Calculated properties

[DFT-HSE06] N on Si's site with added H near the interface of pseudomorphic Si0.5Ge0.5 on Si(001), 3.1 Å into the Si from interface 1 (remark: one site in one model; shallow levels aren't counted): stable charge state across the Si0.5Ge0.5 band gap = 0.00 e